Within GGA-PBE, tetragonal As1 Ba1 Y1 in I4/mmm (+1% biaxial strain in the (110) plane) is found to have a volume per atom of 29.6 Å^3/atom.
trigonal In1 N2 Tl1 in P3m1 (+1% biaxial strain in the (10-10) plane) was studied in GGA-PBE, where its volume per atom equals 17.8 Å^3/atom.